Simulation summary

| crystal | space group | case | method | remark | result | expt. |
|---|---|---|---|---|---|---|
| AgAuCa$_{2}$ | P4/mmm, no. 123 | - | optPBE-vdW | - | mean atomic volume 25 Å3/atom | - |
| Mo$_{3}$Nb$_{2}$Zr | P4/mmm, no. 123 | - | r²SCAN+SOC | - | mean atomic volume 17 Å3/atom | - |
| Mg$_{2}$SeTe | R-3m, no. 166 | - | PET-OMAD-S (machine-learned potential) | - | softest optical mode frequency at q = 0 (negative if unstable) 78.03 cm⁻¹ | - |
| Ag$_{2}$CsBr$_{3}$ | Immm, no. 71 | - | HSE06 | - | calculated bandgap 2.7 eV | - |
| SnS | Cmc21 | at 1 GPa | HSE06 | - | calculated E$_{g}$^dir 1.397 eV | SnS (α, orthorhombic) at ambient pressure: smallest direct gap 1.3 eV |
| Sn$_{2}$TiZr$_{4}$Hf | C2/m, no. 12 | - | r2SCAN | - | average distance from Zr to its 12 nearest neighbors 3.120 Å; average distance from Hf to its 12 nearest neighbors 3.120 Å | - |
| delafossite CuLaO$_{2}$ | R-3m, no. 166 | +2.4% biaxial strain in the (0001) plane | rev-vdW-DF2 | doubtful: the differences between the cells may be largely numerical noise or rounding | softest optical mode frequency at q = 0 (negative if unstable) 105.3 cm⁻¹ | - |
| RaP$_{2}$O$_{6}$ | P-31m, no. 162 | - | r2SCAN | - | total (electronic + ionic) dielectric constant 10 | - |
| Sr3Ga2SnSi | Imm2 | +1.5% shear strain between [001] and [100] | r²SCAN+rVV10+SOC | - | DOS within ~0.2 eV of E$_{F}$ 0.277 states/eV per atom; strain energy per atom 0.629 meV/atom; τ 0.469 GPa | - |
| Ni$_{2}$Co$_{2}$RhNb | Imm2, no. 44 | - | HISS | - | calculated bandgap 0.0 eV | - |
| GaInCa$_{6}$O$_{2}$ | Fm-3m, no. 225 | at 1 GPa | MACE-MPA-0 (machine-learned potential) | - | softest optical mode frequency at q = 0 (negative if unstable) 20.58 cm⁻¹ | - |
| GaIn$_{6}$P$_{2}$As$_{5}$ | R3m, no. 160 | - | PBEsol | without LO-TO splitting | highest optical phonon frequency at Γ 319 cm⁻¹ | - |
| hexagonal CdS | - | at 1.5 GPa | HSE06 | - | calculated bandgap 2.0 eV | CdS (greenockite, P63mc) at ambient pressure: band gap 2.4 eV |
| Cd$_{4}$BeS$_{5}$ | I-4, no. 82 | - | HSE06 | - | calculated bandgap 2.6 eV | - |
| Pd2AgZn | Fm-3m | at 4 GPa | BEEF-vdW | - | softest optical mode frequency at q = 0 (negative if unstable) 138.3 cm⁻¹ | - |
| TiZrBa$_{2}$O$_{6}$ | Fm-3m, no. 225 | - | HSE06 | doubtful: it includes the strain energy of another functional's geometry | ΔE$_{mix}$ vs. R3m BaTiO$_{3}$ and R3m BaZrO$_{3}$ 0.877 meV/atom | - |
| Pt$_{5}$PdCo$_{2}$ | I4/mmm, no. 139 | +2.4% uniaxial strain along [001] | HSE06 | - | DOS within ~0.2 eV of E$_{F}$ 0.480 states/eV per atom; spin polarization near E$_{F}$ -18.82 %; max. atomic spin moment m$_{s}$ 2.523 μ_B; applied uniaxial stress (σ > 0 for tension) 4.142 GPa | - |
| K2CaZnF6 | Fm-3m | - | PBEsol+D3 | - | E$_{f}$ -3.1 eV/atom | - |
| Ga4P3As | P3m1 | +0.5% biaxial strain in the (11-20) plane | SCAN+rVV10 | - | mean atomic volume 21 Å3/atom | - |
| NiCdC$_{2}$O$_{6}$ | R-3, no. 148 | +2% biaxial strain in the (0001) plane | PBEsol+DMFT | - | max. long-lived d moment (PM state) 1.886 μ_B; maximum short-time (τ = 0) d-shell moment 1.917 μ_B | - |
| AlCuNiNb | P-6m2, no. 187 | - | PBEsol | - | DOS within ~0.2 eV of E$_{F}$ 0.467 states/eV per atom; modulus of rigidity (Hill average) 89.22 GPa; E$_{Hill}$ 230.0 GPa; elastic constant C$_{11}$ 297.6 GPa; elastic constant C$_{12}$ 124.6 GPa; elastic constant C$_{13}$ 112.1 GPa | - |
| NbRuP | F-43m | - | PET-OMat-S+D3(BJ) (machine-learned potential) | - | modulus of rigidity (Hill average) 73.29 GPa; E$_{Hill}$ 196.9 GPa; elastic constant C$_{11}$ 281.1 GPa; elastic constant C$_{12}$ 173.9 GPa; elastic constant C$_{44}$ 90.34 GPa; ν$_{VRH}$ 0.343 | - |
| PtAu3 | P4/mmm | - | r2SCAN | - | mean atomic volume 17 Å3/atom | - |
| Mg2EuAs2 | P-3m1 | -1.5% biaxial strain in the (0001) plane | HSE06 | without LO-TO splitting | highest optical phonon frequency at Γ 284 cm⁻¹ | - |
| SnSi$_{2}$ | P3m1, no. 156 | +2.4% biaxial strain in the (0001) plane | N12 | - | strain energy per atom 13.40 meV/atom; mean in-plane stress σ$_{∥}$ (positive = tensile) 3.637 GPa | - |
| GaN | R3m | - | PBEsol | - | softest optical mode frequency at q = 0 (negative if unstable) 87.02 cm⁻¹; mean electronic dielectric constant ε$_{∞}$ 5.978; directionally averaged long-wavelength refractive index 2.445; signed birefringence (n$_{ε}$ − n$_{ω}$) 0.016 | GaN (hexagonal, P63mc): electronic permittivity 5.35 (298 K); GaN (wurtzite, P63mc): refractive index 2.6 (at 360 nm, near band-gap wavelength) |
| HfCu$_{2}$BaS$_{4}$ | I222, no. 23 | +2.4% uniaxial strain along [100] | AM05 | - | mean atomic volume 23 Å3/atom | - |
| AlGa$_{4}$Ba$_{4}$Si$_{3}$ | I-42m, no. 121 | - | vdW-DF2 | doubtful: it includes the strain energy of another functional's geometry | E$_{f}$ -0.3 eV/atom | - |
| Sc2TeSe | P-6m2 | +4.5% uniaxial strain along [0001] | r2SCAN | - | mean atomic volume 23 Å3/atom | - |
| AlLiK$_{2}$H$_{6}$ | Fm-3m, no. 225 | at 4.5 GPa | PBEsol | - | softest optical mode frequency at q = 0 (negative if unstable) 176.7 cm⁻¹; mean electronic dielectric constant ε$_{∞}$ 3.813; directionally averaged long-wavelength refractive index 1.953; signed birefringence (n$_{ε}$ − n$_{ω}$) 0.000 | - |
| Mo$_{2}$Si$_{3}$C$_{5}$ | R3m, no. 160 | +1% biaxial strain in the (0001) plane | PBEsol | - | DOS within ~0.2 eV of E$_{F}$ 0.360 states/eV per atom; strain energy per atom 3.099 meV/atom; mean in-plane stress σ$_{∥}$ (positive = tensile) 4.252 GPa | - |
| RuO$_{2}$ | P4$_{2}$/mnm, no. 136 | -0.75% biaxial strain in the (001) plane | r2SCAN | - | a-axis length 4.447 Å; c-axis lattice parameter 3.123 Å; volumetric mass density 7.156 g/cm^3; mean nearest-neighbour distance 1.925 Å; min. Ru–1NN distance 1.925 Å; d$_{max}$ from Ru to its first coordination shell 1.981 Å | unstrained RuO2 (P42/mnm): a = 4.49, c = 3.106 Å; unstrained RuO2 (tetragonal, P42/mnm): density 6.97 g/cm³ (relative density) |